Simulation summary

According to BEEF-vdW, the (001) surface of Mn6Co5Ni in Immm (12.0 Å film) (remark: doubtful: it includes the strain energy of another functional's geometry) has a surface energy per unit area of 2.48 J/m2.
According to HSE, the (100) surface of ScPt2Si2 in P4/nmm (11.6 Å film) (remark: doubtful: it includes the strain energy of another functional's geometry) has a surface energy per unit area of 1.63 J/m2.
At the HSE level, the (11-20) face of InMnCsCl6 in P312, No. 149 (film 13.1 angstroms in thickness) shows a surface energy per unit area of 0.13 J/m2.
At the HSE level, the (010) surface of Ta5Rh in Cmmm (13.6 Å film) (remark: doubtful: it includes the strain energy of another functional's geometry) shows a surface energy per unit area of 3.07 J/m2.
According to r²SCAN, the (001) face of Rh3Sr2Sb4 in Fmmm, No. 69 (film 13.3 angstroms in thickness) has a surface energy per unit area of 0.21 J/m2.
At the HSE level, the (11-20) surface of BeZnS2 in Cm (5.4 Å film) shows a surface energy per unit area of 0.49 J/m2.
According to r²SCAN, the (110) face of CsCl-type ThSb (film 13.5 angstroms in thickness) has a surface energy per unit area of 0.77 J/m2.
At the vdW-DF3-opt1 level, the (001) face of In2PdCa in Cmcm, No. 63 (film 15.5 angstroms in thickness) (remark: doubtful: it includes the strain energy of another functional's geometry) shows a surface energy per unit area of 1.19 J/m2.
At the HSE level, the (010) surface of Ca3PdCu in P21/m (4.2 Å film) (remark: doubtful: it includes the strain energy of another functional's geometry) shows a surface energy per unit area of 0.58 J/m2.
At the GGA-PBEsol level, the (111) face of δ-TiH2 (film 7.6 angstroms in thickness) shows a surface energy per unit area of 1.53 J/m2.
At the GGA-PBEsol level, the (100) face of Sr5Se4Te in I4/m, No. 87 (film 9.9 angstroms in thickness) shows a surface energy per unit area of 0.53 J/m2.
At the r2SCAN+rVV10 level, the (010) face of AlZn5Cu6 in Cmmm, No. 65 (film 18.9 angstroms in thickness) shows a surface energy per unit area of 1.63 J/m2.
At the HSE level, the (001) face of InIrO4 in P2/c, No. 13 (film 10.6 angstroms in thickness) (remark: doubtful: it includes the strain energy of another functional's geometry) shows a surface energy per unit area of 1.15 J/m2.
According to r²SCAN, the (10-10) surface of Hf3C2N in P-3m1 (8.4 Å film) has a surface energy per unit area of 4.11 J/m2.
At the GGA-PBEsol level, the (110) face of Ag3Au in Cmcm, No. 63 (film 9.9 angstroms in thickness) shows a surface energy per unit area of 1.32 J/m2.
At the optB88-vdW level, the (010) surface of Pt5In in Cmmm (11.9 Å film) (remark: doubtful: it includes the strain energy of another functional's geometry) shows a surface energy per unit area of 2.11 J/m2.
At the MEAM (force field) level, the (0001) face of Fe3Mn in P63/mmc, No. 194 (film 5.8 angstroms in thickness) shows a surface energy per unit area of 1.90 J/m2.
At the r²SCAN level, the (100) face of Au5MgSr in I-4m2, No. 119 (film 3.6 angstroms in thickness) shows a surface energy per unit area of 1.03 J/m2.
At the r2SCAN-L level, the (100) face of Ga3PtBa in I4mm, No. 107 (film 13.4 angstroms in thickness) (remark: doubtful: it includes the strain energy of another functional's geometry) shows a surface energy per unit area of 0.78 J/m2.
At the DFT-LDA level, the (11-20) face of LiNbO3-type SnMgO3 (film 5.3 angstroms in thickness) (remark: doubtful: it includes the strain energy of another functional's geometry) shows a surface energy per unit area of 1.82 J/m2.
According to MACE-MPA-0 (machine-learned potential), the (010) face of Ni2Y3Si2 in Immm, No. 71 (film 6.1 angstroms in thickness) has a surface energy per unit area of 1.44 J/m2.
According to GGA-PBEsol, the (11-20) face of HgCd4S2Se3 in R3m, No. 160 (film 6.4 angstroms in thickness) has a surface energy per unit area of 0.35 J/m2.
At the r2SCAN+SOC level, the (010) face of Zr3HfS6 in C2/m, No. 12 (film 21.3 angstroms in thickness) (remark: doubtful: it includes the strain energy of another functional's geometry) shows a surface energy per unit area of 0.73 J/m2.
According to rigid-ion Morse (force field), the (100) face of TiGeO4 in I-4m2, No. 119 (film 3.7 angstroms in thickness) has a surface energy per unit area of 1.65 J/m2.
At the HSE level, the (11-20) face of In5P4As in R-3m, No. 166 (film 7.7 angstroms in thickness) (remark: doubtful: it includes the strain energy of another functional's geometry) shows a surface energy per unit area of 0.58 J/m2.
According to GGA-PBEsol, the (110) surface of V4Mo5 in C2/m (14.9 Å film) has a surface energy per unit area of 3.36 J/m2.
At the HSE level, the (100) surface of CdHg2SSe2 in Cmc21 (6.4 Å film) shows a surface energy per unit area of 0.16 J/m2.
At the mBEEF level, the (010) surface of MgCdSSe in Pm (14.6 Å film) (remark: doubtful: it includes the strain energy of another functional's geometry) shows a surface energy per unit area of 0.45 J/m2.
At the GGA-PBEsol level, the (100) face of Pb2Pd in I4/mcm, No. 140 (film 10.3 angstroms in thickness) shows a surface energy per unit area of 0.66 J/m2.
At the BLYP level, the (100) face of Au2Pd6Zr in C2/m, No. 12 (film 12.6 angstroms in thickness) (remark: doubtful: it includes the strain energy of another functional's geometry) shows a surface energy per unit area of 1.01 J/m2.
According to r²SCAN, the (11-20) surface of MgHgTe2 in P3m1 (6.9 Å film) has a surface energy per unit area of 0.25 J/m2.
According to HSE, the (100) face of HfSc2Ge2 in P4/mbm, No. 127 (film 10.7 angstroms in thickness) (remark: doubtful: it includes the strain energy of another functional's geometry) has a surface energy per unit area of 1.95 J/m2.